Calculated properties

film of WS<sub>2</sub>(0001) (P6<sub>3</sub>/mmc) on Cu<sub>2</sub>ZnGeSe<sub>4</sub>(101) (I-42m) by r²SCAN+rVV10 with HSE06 band edges → valence band step from Cu<sub>2</sub>ZnGeSe<sub>4</sub> to WS<sub>2</sub> 0.302 eV, conduction band step from Cu<sub>2</sub>ZnGeSe<sub>4</sub> to WS<sub>2</sub> 1.01 eV
Pna21 MgSiN2(100) on P-3m1 ZrS2(0001) by r²SCAN+rVV10 with HSE06 band edges → valence band step from ZrS<sub>2</sub> to MgSiN<sub>2</sub> -0.244 eV, conduction band step from ZrS<sub>2</sub> to MgSiN<sub>2</sub> 3.67 eV
F-43m CdSe(111)A on R-3c Cr2O3(0001) by r²SCAN+rVV10 with HSE06 band edges → valence band step from Cr<sub>2</sub>O<sub>3</sub> to CdSe 0.981 eV, conduction band step from Cr<sub>2</sub>O<sub>3</sub> to CdSe -2.17 eV
Pa-3 RuS2(100) on Fm-3m LiF(100) by r²SCAN+rVV10 with HSE06 band edges → valence band step from LiF to RuS<sub>2</sub> 3.35 eV, conduction band step from LiF to RuS<sub>2</sub> -6.75 eV
R-3m KPrO2(0001) on Immm CsS(011) by r²SCAN+rVV10 with HSE06 band edges (remark: 4f levels left out) → valence band step from CsS to KPrO<sub>2</sub> -0.473 eV, conduction band step from CsS to KPrO<sub>2</sub> 1.85 eV
film of MgAl<sub>2</sub>C<sub>2</sub>(0001) (P-3m1) on SrNb<sub>2</sub>O<sub>6</sub>(101) (P2<sub>1</sub>/c) by r²SCAN+rVV10 with HSE06 band edges → valence band step from SrNb<sub>2</sub>O<sub>6</sub> to MgAl<sub>2</sub>C<sub>2</sub> 3.84 eV, conduction band step from SrNb<sub>2</sub>O<sub>6</sub> to MgAl<sub>2</sub>C<sub>2</sub> 1.86 eV
film of InSb(110) (F-43m) on ZnSe(110) (F-43m) by r²SCAN+rVV10 with HSE06 band edges → valence band step from ZnSe to InSb 1.24 eV, conduction band step from ZnSe to InSb -1.01 eV
film of BaMg<sub>2</sub>P<sub>2</sub>(0001) (P-3m1) on BaMg<sub>2</sub>Bi<sub>2</sub>(0001) (P-3m1) by r²SCAN+rVV10 with HSE06 band edges → valence band step from BaMg<sub>2</sub>Bi<sub>2</sub> to BaMg<sub>2</sub>P<sub>2</sub> -1.14 eV, conduction band step from BaMg<sub>2</sub>Bi<sub>2</sub> to BaMg<sub>2</sub>P<sub>2</sub> 0.0494 eV
film of CaP(10-10) (P-62m) on CuGaSe<sub>2</sub>(110) (I-42d) by r²SCAN+rVV10 with HSE06 band edges → valence band step from CuGaSe<sub>2</sub> to CaP 0.368 eV, conduction band step from CuGaSe<sub>2</sub> to CaP 0.0308 eV
film of SrO<sub>2</sub>(001) (I4/mmm) on ZnAl<sub>2</sub>S<sub>4</sub>(100) (Fd-3m) by r²SCAN+rVV10 with HSE06 band edges → valence band step from ZnAl<sub>2</sub>S<sub>4</sub> to SrO<sub>2</sub> -0.475 eV, conduction band step from ZnAl<sub>2</sub>S<sub>4</sub> to SrO<sub>2</sub> 0.817 eV
P63mc InN(0001)A on R-3m BaNiF6(11-20) by r²SCAN+rVV10 with HSE06 band edges → valence band step from BaNiF<sub>6</sub> to InN 2.71 eV, conduction band step from BaNiF<sub>6</sub> to InN -0.586 eV
film of K<sub>2</sub>SiF<sub>6</sub>(110) (Fm-3m) on Si(110) (Fd-3m) by r²SCAN+rVV10 with HSE06 band edges → valence band step from Si to K<sub>2</sub>SiF<sub>6</sub> -6.43 eV, conduction band step from Si to K<sub>2</sub>SiF<sub>6</sub> 2.65 eV